| Crystal | Symmetry | Case | Functional | Remark | Result |
|---|---|---|---|---|---|
| MnMg3Te4 | P-4m2 | temperature: 300, grain: 50, mass of: Mg, mass: 112.4 | Boltzmann equation in r2SCAN, with Mg's mass set to 112.4 | without scattering by spins | mean lattice thermal conductivity at 300 K by the Boltzmann equation in r2SCAN, with one element's mass changed 7.34 W/(m K); lattice thermal conductivity in its best direction at 300 K by the Boltzmann equation in r2SCAN, with one element's mass changed 7.49 W/(m K); lattice thermal conductivity in its worst direction at 300 K by the Boltzmann equation in r2SCAN, with one element's mass changed 7.02 W/(m K); ratio of the best direction's lattice thermal conductivity to the worst's at 300 K by the Boltzmann equation in r2SCAN, with one element's mass changed 1.07; mean lattice thermal conductivity with one isotope of each element at 300 K by the Boltzmann equation in r2SCAN, with one element's mass changed 7.55 W/(m K); lattice thermal conductivity along a at 300 K by the Boltzmann equation in r2SCAN, with one element's mass changed 7.49 W/(m K) |
| ZnAg2GeSeS3 | Cm | temperature: 300, mass of: Ag, mass: 63.5 | Boltzmann equation in r2SCAN, with Ag's mass set to 63.5 | - | mean lattice thermal conductivity at 300 K by the Boltzmann equation in r2SCAN, with one element's mass changed 1.02 W/(m K); lattice thermal conductivity in its best direction at 300 K by the Boltzmann equation in r2SCAN, with one element's mass changed 1.10 W/(m K); lattice thermal conductivity in its worst direction at 300 K by the Boltzmann equation in r2SCAN, with one element's mass changed 0.86 W/(m K); ratio of the best direction's lattice thermal conductivity to the worst's at 300 K by the Boltzmann equation in r2SCAN, with one element's mass changed 1.28; mean lattice thermal conductivity with one isotope of each element at 300 K by the Boltzmann equation in r2SCAN, with one element's mass changed 1.02 W/(m K); mean width of the phonons, as a share of their frequency, at 300 K by the Boltzmann equation in r2SCAN, with one element's mass changed 6.80 % |
| TaAlO4 | C2/m | temperature: 300, mass of: Al, mass: 92.9 | Boltzmann equation in r2SCAN, with Al's mass set to 92.9 | - | mean lattice thermal conductivity at 300 K by the Boltzmann equation in r2SCAN, with one element's mass changed 14.78 W/(m K); lattice thermal conductivity in its best direction at 300 K by the Boltzmann equation in r2SCAN, with one element's mass changed 17.72 W/(m K); lattice thermal conductivity in its worst direction at 300 K by the Boltzmann equation in r2SCAN, with one element's mass changed 12.73 W/(m K); ratio of the best direction's lattice thermal conductivity to the worst's at 300 K by the Boltzmann equation in r2SCAN, with one element's mass changed 1.39; mean lattice thermal conductivity with one isotope of each element at 300 K by the Boltzmann equation in r2SCAN, with one element's mass changed 14.78 W/(m K); mean width of the phonons, as a share of their frequency, at 300 K by the Boltzmann equation in r2SCAN, with one element's mass changed 1.40 % |
| CuPt-ordered Ga0.5Al0.5As | - | temperature: 300, mass of: As, mass: 121.8 | Boltzmann equation in r2SCAN, with As's mass set to 121.8 | - | mean lattice thermal conductivity at 300 K by the Boltzmann equation in r2SCAN, with one element's mass changed 51.50 W/(m K); lattice thermal conductivity in its best direction at 300 K by the Boltzmann equation in r2SCAN, with one element's mass changed 53.37 W/(m K); lattice thermal conductivity in its worst direction at 300 K by the Boltzmann equation in r2SCAN, with one element's mass changed 47.76 W/(m K); ratio of the best direction's lattice thermal conductivity to the worst's at 300 K by the Boltzmann equation in r2SCAN, with one element's mass changed 1.12; mean lattice thermal conductivity with one isotope of each element at 300 K by the Boltzmann equation in r2SCAN, with one element's mass changed 51.94 W/(m K); mean width of the phonons, as a share of their frequency, at 300 K by the Boltzmann equation in r2SCAN, with one element's mass changed 0.31 % |
| chalcopyrite GaCuTe2 | - | temperature: 300, mass of: Cu, mass: 7.0 | Boltzmann equation in r2SCAN+rVV10, with Cu's mass set to 7 | - | mean lattice thermal conductivity at 300 K by the Boltzmann equation in r2SCAN, with one element's mass changed 27.81 W/(m K); lattice thermal conductivity in its best direction at 300 K by the Boltzmann equation in r2SCAN, with one element's mass changed 28.36 W/(m K); lattice thermal conductivity in its worst direction at 300 K by the Boltzmann equation in r2SCAN, with one element's mass changed 26.70 W/(m K); ratio of the best direction's lattice thermal conductivity to the worst's at 300 K by the Boltzmann equation in r2SCAN, with one element's mass changed 1.06; mean lattice thermal conductivity with one isotope of each element at 300 K by the Boltzmann equation in r2SCAN, with one element's mass changed 29.29 W/(m K); mean width of the phonons, as a share of their frequency, at 300 K by the Boltzmann equation in r2SCAN, with one element's mass changed 1.30 % |
| cubic double perovskite WZnBa2O6 | - | temperature: 300, mass of: Zn, mass: 24.3 | Boltzmann equation in r2SCAN, with Zn's mass set to 24.3 | - | mean lattice thermal conductivity at 300 K by the Boltzmann equation in r2SCAN, with one element's mass changed 5.04 W/(m K); lattice thermal conductivity in its best direction at 300 K by the Boltzmann equation in r2SCAN, with one element's mass changed 5.04 W/(m K); lattice thermal conductivity in its worst direction at 300 K by the Boltzmann equation in r2SCAN, with one element's mass changed 5.04 W/(m K); ratio of the best direction's lattice thermal conductivity to the worst's at 300 K by the Boltzmann equation in r2SCAN, with one element's mass changed 1.00; mean lattice thermal conductivity with one isotope of each element at 300 K by the Boltzmann equation in r2SCAN, with one element's mass changed 5.06 W/(m K); mean width of the phonons, as a share of their frequency, at 300 K by the Boltzmann equation in r2SCAN, with one element's mass changed 2.87 % |
| gahnite (Al2ZnO4) | - | temperature: 300, mass of: Zn, mass: 36.6 | Boltzmann equation in r2SCAN, with Zn's mass set to 36.6 | - | mean lattice thermal conductivity at 300 K by the Boltzmann equation in r2SCAN, with one element's mass changed 34.86 W/(m K); lattice thermal conductivity in its best direction at 300 K by the Boltzmann equation in r2SCAN, with one element's mass changed 34.86 W/(m K); lattice thermal conductivity in its worst direction at 300 K by the Boltzmann equation in r2SCAN, with one element's mass changed 34.86 W/(m K); ratio of the best direction's lattice thermal conductivity to the worst's at 300 K by the Boltzmann equation in r2SCAN, with one element's mass changed 1.00; mean lattice thermal conductivity with one isotope of each element at 300 K by the Boltzmann equation in r2SCAN, with one element's mass changed 35.42 W/(m K); mean width of the phonons, as a share of their frequency, at 300 K by the Boltzmann equation in r2SCAN, with one element's mass changed 0.80 % |
| SrGa(BO3)F2 | P-62c | temperature: 300, mass of: Ga, mass: 27.0 | Boltzmann equation in r2SCAN, with Ga's mass set to 27 | - | mean lattice thermal conductivity at 300 K by the Boltzmann equation in r2SCAN, with one element's mass changed 1.52 W/(m K); lattice thermal conductivity in its best direction at 300 K by the Boltzmann equation in r2SCAN, with one element's mass changed 1.54 W/(m K); lattice thermal conductivity in its worst direction at 300 K by the Boltzmann equation in r2SCAN, with one element's mass changed 1.49 W/(m K); ratio of the best direction's lattice thermal conductivity to the worst's at 300 K by the Boltzmann equation in r2SCAN, with one element's mass changed 1.03; mean lattice thermal conductivity with one isotope of each element at 300 K by the Boltzmann equation in r2SCAN, with one element's mass changed 1.56 W/(m K); mean width of the phonons, as a share of their frequency, at 300 K by the Boltzmann equation in r2SCAN, with one element's mass changed 6.80 % |
| AlGa2Sb3 | I-4m2 | temperature: 300, mass of: Ga, mass: 114.8 | Boltzmann equation in r2SCAN+rVV10, with Ga's mass set to 114.8 | - | mean lattice thermal conductivity at 300 K by the Boltzmann equation in r2SCAN, with one element's mass changed 18.80 W/(m K); lattice thermal conductivity in its best direction at 300 K by the Boltzmann equation in r2SCAN, with one element's mass changed 21.43 W/(m K); lattice thermal conductivity in its worst direction at 300 K by the Boltzmann equation in r2SCAN, with one element's mass changed 13.56 W/(m K); ratio of the best direction's lattice thermal conductivity to the worst's at 300 K by the Boltzmann equation in r2SCAN, with one element's mass changed 1.58; mean lattice thermal conductivity with one isotope of each element at 300 K by the Boltzmann equation in r2SCAN, with one element's mass changed 19.16 W/(m K); mean width of the phonons, as a share of their frequency, at 300 K by the Boltzmann equation in r2SCAN, with one element's mass changed 0.55 % |
| ThGeO4 | I41/amd | temperature: 300, mass of: Th, mass: 73.0 | Boltzmann equation in r2SCAN, with Th's mass set to 73 | - | mean lattice thermal conductivity at 300 K by the Boltzmann equation in r2SCAN, with one element's mass changed 15.43 W/(m K); lattice thermal conductivity in its best direction at 300 K by the Boltzmann equation in r2SCAN, with one element's mass changed 18.75 W/(m K); lattice thermal conductivity in its worst direction at 300 K by the Boltzmann equation in r2SCAN, with one element's mass changed 13.77 W/(m K); ratio of the best direction's lattice thermal conductivity to the worst's at 300 K by the Boltzmann equation in r2SCAN, with one element's mass changed 1.36; mean lattice thermal conductivity with one isotope of each element at 300 K by the Boltzmann equation in r2SCAN, with one element's mass changed 15.59 W/(m K); mean width of the phonons, as a share of their frequency, at 300 K by the Boltzmann equation in r2SCAN, with one element's mass changed 1.10 % |
| Ag2SiO3 | P212121 | temperature: 300, mass of: Si, mass: 72.6 | Boltzmann equation in r2SCAN, with Si's mass set to 72.6 | - | mean lattice thermal conductivity at 300 K by the Boltzmann equation in r2SCAN, with one element's mass changed 1.42 W/(m K); lattice thermal conductivity in its best direction at 300 K by the Boltzmann equation in r2SCAN, with one element's mass changed 1.74 W/(m K); lattice thermal conductivity in its worst direction at 300 K by the Boltzmann equation in r2SCAN, with one element's mass changed 1.12 W/(m K); ratio of the best direction's lattice thermal conductivity to the worst's at 300 K by the Boltzmann equation in r2SCAN, with one element's mass changed 1.56; mean lattice thermal conductivity with one isotope of each element at 300 K by the Boltzmann equation in r2SCAN, with one element's mass changed 1.43 W/(m K); mean width of the phonons, as a share of their frequency, at 300 K by the Boltzmann equation in r2SCAN, with one element's mass changed 4.11 % |
| benitoite-type TiBaSi3O9 | - | temperature: 300, mass of: Ti, mass: 118.7 | Boltzmann equation in r2SCAN, with Ti's mass set to 118.7 | - | mean lattice thermal conductivity at 300 K by the Boltzmann equation in r2SCAN, with one element's mass changed 2.74 W/(m K); lattice thermal conductivity in its best direction at 300 K by the Boltzmann equation in r2SCAN, with one element's mass changed 3.66 W/(m K); lattice thermal conductivity in its worst direction at 300 K by the Boltzmann equation in r2SCAN, with one element's mass changed 2.28 W/(m K); ratio of the best direction's lattice thermal conductivity to the worst's at 300 K by the Boltzmann equation in r2SCAN, with one element's mass changed 1.60; mean lattice thermal conductivity with one isotope of each element at 300 K by the Boltzmann equation in r2SCAN, with one element's mass changed 2.77 W/(m K); mean width of the phonons, as a share of their frequency, at 300 K by the Boltzmann equation in r2SCAN, with one element's mass changed 2.00 % |